{"formula": "t-ZrO2 (101) slab in vacuum (P42/nmc, 5 cation layers)", "case": "3 adsorbed HCl per face per 45 Å² surface unit cell, indices based on a 3.6 × 3.6 × 5.2 Å unit cell", "xc": "LDA on r2SCAN+rVV10 geometries", "remark": "not checked against measurements", "surface energy (mean of both faces, relative to the crystal and free HCl at 0 K) [J/m2]": -0.31, "energy relative to the bulk monoclinic (P21/c) phase and free HCl at 0 K [meV per cation]": -33.3, "energy of the crystal that it was cut from relative to the bulk monoclinic (P21/c) phase [meV per cation]": 54.7, "energy change from the bare film (per HCl taken up, negative if favorable) [eV]": -1.628}
{"formula": "a free-standing (010) film of 6 cation layers cut from antipolar orthorhombic (Pbca) Hf0.5Zr0.5O2", "case": "indexed on a 10.0 × 5.2 × 5.1 Å cell, Hf and Zr in alternate planes, with 2 H2O taken up on each face per 51 Å² cell", "xc": "one-shot HSE06 on r2SCAN+rVV10 orbitals and geometries", "remark": "the same calculation in r2SCAN+rVV10 missed its lab check", "surface energy (mean of both faces, relative to the crystal and free H2O at 0 K) [J/m2]": 0.40, "energy change from the bare film (per H2O taken up, negative if favorable) [eV]": -2.003}
{"formula": "m-HfO2 (100) slab in vacuum (P21/c, 7 cation layers)", "case": "bare surfaces", "xc": "PBEsol on r2SCAN+rVV10 geometries", "remark": "not checked against measurements", "surface energy (mean of both faces) [J/m2]": 2.04, "energy relative to the bulk monoclinic (P21/c) phase [meV per cation]": 494.5, "magnitude of the difference between its faces' vacuum levels [eV]": 0.19}
{"formula": "β-Ga2O3(001) slab in vacuum (6 cation layers, bulk space group C2/m)", "case": "indexed on a 12.2 × 3.0 × 5.8 Å cell, 2×1 cell, with 2 × (O replaced by 2 F) on each face per 37 Å² cell", "xc": "LDA on r2SCAN+rVV10 geometries", "remark": "not checked against measurements", "surface energy (mean of both faces, relative to the crystal and free HF and H2O at 0 K) [J/m2]": -0.26, "energy relative to the bulk β (C2/m) phase and free HF and H2O at 0 K [meV per cation]": -49.7, "energy change from the bare film (per O replaced by 2 F, taking up HF and giving off H2O, negative if favorable) [eV]": -2.272, "magnitude of the difference between its faces' vacuum levels [eV]": 0.00}
{"formula": "freestanding anatase-phase (I41/amd) TiO2 nanosheet with (001) faces and 6 cation layers", "case": "2×2 cell, with 3 × (O replaced by 2 F) on each face per 57 Å² cell", "xc": "LDA on r2SCAN+rVV10 geometries", "remark": "not checked against measurements", "surface energy (mean of both faces, relative to the crystal and free HF and H2O at 0 K) [J/m2]": -0.39, "energy change from the bare film (per O replaced by 2 F, taking up HF and giving off H2O, negative if favorable) [eV]": -2.032, "magnitude of the difference between its faces' vacuum levels [eV]": 0.00}
{"formula": "tetragonal Pt2Si", "sg": "I4/mmm", "case": "(103) slab, outer planes as cut: Pt/Si/Pt/Pt at depths of 0.0/0.4/0.9/1.8 Å, axes: 4.0 × 4.0 × 6.0 Å", "xc": "r2SCAN+rVV10//rev-vdW-DF2", "remark": "not checked against measurements", "surface energy [J/m2]": 2.15}
{"formula": "free-standing (10-11) film of 6 cation layers cut from hexagonal (P-3m1) La2O3", "case": "indices based on a 3.9 × 3.9 × 6.1 Å unit cell, bare surfaces", "xc": "r2SCAN+rVV10", "remark": "not checked against measurements", "surface energy (mean of both faces) [J/m2]": 1.50, "energy relative to the bulk hexagonal (P-3m1) phase [meV per cation]": 425.3, "magnitude of the difference between its faces' vacuum levels [eV]": 0.01}